DFT results

Hg2Se2U in C2/m, No. 12 was studied in r2SCAN+rVV10, where its optical absorption per unit volume of a small spherical particle in water between 400 and 700 nm equals 11 μm²/μm³ and its optical absorption per unit volume of a small spherical particle in water between 700 and 1350 nm equals 5.0 μm²/μm³.
AgCdO2 in C2/m was studied in DFT-r2SCAN, where its theoretical bandgap energy equals 0.08 eV.
Au7Sb in C2/m, No. 12 was studied in DFT-r2SCAN, where its elastic tensor component C46 equals 6.3 GPa.
Within DFT-r2SCAN, AsSi2Ti5 in I4/mcm, No. 140 is found to have an electronic DOS at the Fermi energy of 0.85 per eV per atom.
DyFeGe2O7 in C2/m, No. 12 was studied in r2SCAN+U shifted to the HSE06 gap (remark: 4f levels left out), where its threshold energy for direct absorption of 1 per micrometer equals 4.20 eV, its theoretical E_onset − Eg equals 0.04 eV, its threshold energy for direct absorption of 10 per micrometer equals 4.41 eV, its linear absorption coefficient (direct transitions, 589 nm) equals 0.00 per μm and its limiting efficiency of a 0.5-micrometre-thick solar cell based on the direct absorption spectrum equals 0.0 %.
Within DFT-r2SCAN, Mg2GaAl in P21/m is found to have an average net Bader charge per Mg atom of 1.50 e, an average net Bader charge per Ga atom of -2.47 e and an average net Bader charge per Al atom of -0.53 e.
Ga4Ir2Ru in I4/mmm, No. 139 was studied in DFT-r2SCAN, where its E_form equals -0.40 eV per atom.
Within DFT-r2SCAN, MgAu2Al2 in Pmmn is found to have an absorptive part of the interband relative permittivity at 3 eV of 14 and an absorptive part of the interband relative permittivity at 5 eV of 4.1.